Compound & Symmetry & Functional & Calculated band gap Eg [eV] & measured \\
\hline
monoclinic PTeTh & P2₁/c, monoclinic & hybrid DFT (HSE06) & 0.43 & - \\
tetragonal Cl₄CoSr & I4₁/a, tetragonal & r2SCAN+U+rVV10 & 3.72 & - \\
monoclinic AuClS & P2₁/m, monoclinic & HSE06+D3 & 0.90 & - \\
orthorhombic KNaTe & Pnma, orthorhombic & hybrid DFT (HSE06) & 2.89 & - \\
hexagonal I₃LiV & P6₃22, hexagonal & r2SCAN+U+rVV10 & 2.74 & - \\
orthorhombic CsFeO₂ & Ima2, orthorhombic & hybrid DFT (HSE06) & 4.86 & - \\
tetragonal O₁₀Pb₂RbTa₃ & P4/mmm, tetragonal & hybrid DFT (HSE06) & 3.10 & - \\
rhombohedral FLi & R3m, rhombohedral & DD-r2SCANH & 15.66 & FLi (Fm-3m): band gap = 13.6 eV (direct) \\